Calculated properties

intermetallic Mg2Ni3Sn2 (space group R3m, #160) by r²SCAN+rVV10 => E_f -0.29 eV atom⁻¹
KPd2In3 (space group Cmcm) by r²SCAN+rVV10 => E_f -0.43 eV atom⁻¹
intermetallic Li3Sc2 (space group I4/mmm, #139) by DFT-r2SCAN => E_f 0.21 eV atom⁻¹
I2O5Sc2Sr3 (space group I4/mmm, #139) by HSE06+D3 => E_f -3.10 eV atom⁻¹